Sr substituting for In (4-fold site) in tetragonal InTe (indium monotelluride) (space group I4/mcm) (1 out of 16) was studied in HSE06 (remark: doubtful: it includes the strain energy of another functional's geometry), where its substitutional energy equals -1.77 eV.

Pb substituting for Al (11-fold site) in Pt2Al3 (space group P-3m1) (1 in 27) was studied in r2SCAN+rVV10, where its substitutional energy equals 2.54 eV.